First-principles data

Compound, Space group, System, Functional, Remark, Defect formation energy [eV]
Sr2SnSb2, P4/mbm, "neutral Sb-on-Sn antisite, 30-atom cell, from the pure elements", DFT (PBEsol), -, 0.05
ordered CdSe₀.₅Te₀.₅, "Pmm2, #25", "neutral Cd vacancy defect (Vac_Cd) (site 5 of 6), 24-atom cell, chemical potentials of the pure elements", rev-vdW-DF2, doubtful: it includes the strain energy of another functional's geometry, 2.32
Ga₆HfSc, "P4/mmm, #123", "neutral Ga vacancy defect (Vac_Ga) (next to 8 Ga and 4 Hf), 32-atom cell, chemical potentials of the pure elements", r2SCAN meta-GGA, doubtful, 0.38
Mn₃RhTe₈, -, "neutral Rh-on-Mn antisite defect (Rh_Mn) in a sheet, 36-atom cell, chemical potentials of the pure elements", DFT (PBEsol), -, -0.50
TaMo₂TiS₈, "P6̄m2, #187", "neutral Ta-on-Mo antisite defect (Ta_Mo), 36-atom cell, chemical potentials of the pure elements", PET-OMat-S (machine-learned potential), doubtful: it includes the strain energy of another functional's geometry, -0.67
Rh₂Ir₃, "I4/mmm, #139", "neutral Ir vacancy defect (Vac_Ir) (next to 8 Ir and 4 Rh), rhodium-rich, 25 atoms/cell", DFT (PBEsol), -, 1.85
Y3Sc4AlN8, P2, "neutral Sc-on-Y antisite (site 3 of 3), 32-atom cell, from the pure elements", DFT (PBEsol), -, -0.61
Ca2MgPAs, Cmc21, "neutral P vacancy, 30-atom cell, from the pure elements", TPSS, doubtful: it includes the strain energy of another functional's geometry, 3.79
Ti₆BP₂, "P6̄2m, #189", "neutral Ti vacancy defect (Vac_Ti) (12-fold site), 27-atom cell, chemical potentials of the pure elements", TM, doubtful: it includes the strain energy of another functional's geometry, 3.81
Ir₅Sc₄Y, "P4/mmm, #123", "neutral Y-on-Sc antisite defect (Y_Sc) (8-fold site), 40-atom cell, chemical potentials of the pure elements", HSE06 hybrid DFT, doubtful: it includes the strain energy of another functional's geometry, 0.90
Zr₆HfMg, "P4/mmm, #123", "neutral Mg-on-Zr antisite defect (Mg_Zr) (next to 4 Hf and 8 Zr), 32-atom cell, chemical potentials of the pure elements", r2SCAN-L, doubtful: it includes the strain energy of another functional's geometry, 0.23
Au7Ag2, P-31m, "neutral Ag vacancy, 27-atom cell, Au-rich", DFT (PBEsol), -, 0.73
ordered W₀.₈₇₅Mo₀.₁₂₅, "R3̄m, #166", "neutral Mo vacancy defect (Vac_Mo), molybdenum-rich, 32 atoms/cell", N12, doubtful: it includes the strain energy of another functional's geometry, 3.53
BiScTe₃, -, "neutral Sc-on-Bi antisite defect (Sc_Bi) in a sheet, 35-atom cell, chemical potentials of the pure elements", WC, doubtful: it includes the strain energy of another functional's geometry, -2.55
ordered Hf₀.₅Zr₀.₂₅Ti₀.₂₅S₂, "P3m1, #156", "neutral Zr-on-Hf antisite defect (Zr_Hf) (site 1 of 2), 36-atom cell, chemical potentials of the pure elements", rVV10, -, 0.00
CdZn5S4Se2, Pm, "neutral Zn vacancy (site 3 of 5), 24-atom cell, from the pure elements", r2SCAN meta-GGA, -, 4.24
Pt7Ni, Fm-3m, "neutral O interstitial, 32-atom cell, from the pure elements", DFT (PBEsol), -, 1.13
AlFe₆Ge, "P6̄m2, #187", "neutral Fe vacancy defect (Vac_Fe) (site 2 of 2), 24-atom cell, chemical potentials of the pure elements", r2SCAN+rVV10, -, 1.38
CaMgGe, P31m, "neutral Mg vacancy, 27-atom cell, from the pure elements", r2SCAN meta-GGA, -, 1.68
Zr2GaSb3, P-4m2, "neutral Ga-on-Zr antisite, 24-atom cell, from the pure elements", HSE06 hybrid DFT, doubtful: it includes the strain energy of another functional's geometry, 3.70
ZrCuAl2, C2/m, "neutral Cu-on-Al antisite, 36-atom cell, from the pure elements", r2SCAN meta-GGA, doubtful, 0.53
SnGeSi₁₂, "R3m, #160", "neutral Si vacancy defect (Vac_Si) (site 8 of 12), 56-atom cell, chemical potentials of the pure elements", MS-PBEl, doubtful: it includes the strain energy of another functional's geometry, 3.43
Y₈CSe₃S₄, "R3̄m, #166", "neutral C-on-S antisite defect (C_S) (site 2 of 2), 32-atom cell, chemical potentials of the pure elements", MACE-MPA-0 (machine-learned potential), -, 2.46
Sn₂Si₆C₇Ge, "Cm, #8", "neutral Sn vacancy defect (Vac_Sn) (site 2 of 2), 32-atom cell, chemical potentials of the pure elements", HSE06 hybrid DFT, doubtful: it includes the strain energy of another functional's geometry, 4.49
Sn₅Cu₂AgAu₄, "P3m1, #156", "neutral Ag-on-Sn antisite defect (Ag_Sn) (site 5 of 5), 36-atom cell, chemical potentials of the pure elements", mBEEF, doubtful: it includes the strain energy of another functional's geometry, 0.63
Zn₃Mg₃S₅Se, "Cm, #8", "neutral Zn vacancy defect (Vac_Zn) (site 1 of 2), 36-atom cell, chemical potentials of the pure elements", r2SCAN meta-GGA, -, 4.77
TaMo4Si3, C2/c, "neutral Si vacancy (next to 8 Mo and 2 Si), 32-atom cell, from the pure elements", optB88-vdW, doubtful: it includes the strain energy of another functional's geometry, 1.78
SnNi₅, "R32, #155", "neutral Sn-on-Ni antisite defect (Sn_Ni) (next to 10 Ni and 2 Sn), nickel-rich, 24 atoms/cell", BLYP, doubtful: it includes the strain energy of another functional's geometry, 1.19
In2Ga3AlSb6, Pm, "neutral Sb interstitial, 24-atom cell, from the pure elements", AM05, doubtful: it includes the strain energy of another functional's geometry, 2.46
AlNb₄C₂As, "P6̄m2, #187", "neutral Al self-interstitial (Alᵢ), 32-atom cell, chemical potentials of the pure elements", r2SCAN meta-GGA, -, 0.85
Sc₈N₅, "R3̄m, #166", "neutral Sc self-interstitial (Scᵢ), scandium-rich, 52 atoms/cell", r2SCAN meta-GGA, doubtful, 4.84
Nb₄Ba₅LiO₁₅, "R3̄m, #166", "neutral O vacancy defect (Vac_O) (site 1 of 3), 25-atom cell, chemical potentials of the pure elements", r2SCAN+rVV10, -, 6.94